Computed values

Crystal	Space group	Case	Functional	Remark	Result	expt.
Y4Ni3PtSb4	P-43m	-	GGA-PBE	-	bulk modulus 92 GPa	-
L21 AlRu2Ti	-	(110)-oriented surface, 4.3-Å-thick slab	r2SCAN meta-GGA	-	work function 4.64 eV	-
Ta2ScLuO8	P2	Mo_Ta (site 1 of 2), 1-in-4 replacement	GGA-PBE	doubtful	substitution energy 3.97 eV	-
AgAuPt2	C2/m	(010)-oriented surface, 7.0-Å-thick slab	GGA-PBEsol	-	density of states within about 0.2 eV of the Fermi level 0.812 states/eV per atom	-
In2PSb	R3m	-	GGA-PBE	-	density of states within about 0.4 eV of the Fermi level 0.059 states/eV per atom	-
tantalum pentoxide	Cmmm	(010)-oriented surface, 19.5-Å-thick slab	GGA-PBE	doubtful: it includes the strain energy of another functional's geometry	surface energy 0.60 J/m²	-
Sb4STe5	P1	Cl_Te (site 3 of 5), 1-in-15 replacement	r²SCAN+D4	doubtful: it includes the strain energy of another functional's geometry	substitution energy -0.30 eV	-
Al2RhLi	Fm-3m	Ge_Al, 1-in-16 replacement	BLYP	doubtful: it includes the strain energy of another functional's geometry	substitution energy 1.09 eV	-
B2 KCl	Pm-3m	(110) surface, 7.9 Å film	PET-OMAD-S (machine-learned potential)	-	surface energy 0.21 J/m²	KCl (Fm-3m): mean surface energy = 0.11 J/m² (298 K)
marcasite-type FeP2	Pnnm	(010) surface, 11.2 Å film	DFT-LDA	doubtful	ionization potential 5.44 eV	-
MoSnSe4	P-6m2	Sb_Sn, 1-in-4 replacement	rev-vdW-DF2	-	lattice constant a 3.477 Å; lattice constant c 13.22 Å; mean distance from the doped site to its 6 nearest neighbours 2.787 Å; change in volume per atom 0.655 %	-
HfTiGeSi3	C2	(100) surface, 8.6 Å film	GGA-PBEsol	-	work function 4.15 eV	-
NbTiZr2HfN5	Imm2	-	r2SCAN meta-GGA	-	density 8.462 g/cm³; mean distance to the nearest neighbour 2.203 Å; lattice constant a 3.163 Å; lattice constant b 4.490 Å; lattice constant c 15.80 Å; mean distance from Ti to its 6 nearest neighbours 2.205 Å	-
InGaS2	R3m	sheet, 1 layer	PBE+D3(BJ)	doubtful	ionization potential 6.21 eV	-
trigonal magnesium antimonide	-	Cu_Mg (6-fold site), biaxial ε_∥ = -1.5% on (0001), doping level 1/27	GGA-PBEsol	-	lattice constant a 4.484 Å; lattice constant c 7.225 Å; mean distance from the doped site to its 6 nearest neighbours 2.694 Å; change in volume per atom -0.043 %	-
AlInO3	P63/mmc	V_O⁰ (3-fold site), 30-atom supercell, referenced to the pure elements	MACE-MPA-0 (machine-learned potential)	-	formation energy 6.62 eV	-
In8Mg4Sb3As	Cm	-	GGA-PBEsol	-	volume 25.0 Å³ per atom	-
InBNAs	P3m1	S substituting for N, 25% S	PBE+D3	-	calculated gap between filled and empty levels 0.000 eV	-
Ta5ZrC6	P-3m1	V_Ta⁰ (site 1 of 3), 36-atom host supercell	rev-vdW-DF2	-	density of states within about 0.4 eV of the Fermi level 0.272 states/eV per atom	-
hexagonal LaCl3	P63/m	(0001) surface, 6.6 Å film	HSE06@PBE	-	electron affinity 1.37 eV	-
Zn5S3Se2	R3m	Ga_Zn (site 4 of 5), with 20% gallium	DFT-LDA	-	calculated widest gap near the Fermi level 0.682 eV; calculated gap between filled and empty levels 0.000 eV	-
low-temperature orthorhombic lanthanum cuprate	-	Ag_Cu, 1-in-4 replacement	GGA-PBE	-	lattice constant a 5.575 Å; lattice constant b 12.98 Å; lattice constant c 5.763 Å; mean distance from the doped site to its 4 nearest neighbours 2.169 Å; change in volume per atom 6.370 %	-
CuAl	P4/mmm	(110)-oriented surface, 14.0-Å-thick slab	GGA-PBEsol	-	surface energy 1.21 J/m²	-
niobium disulfide	R-3m	-	PBE+D3(BJ)	-	density of states within about 0.2 eV of the Fermi level 0.562 states/eV per atom; mean Fermi velocity 4.598 10⁵ m/s	-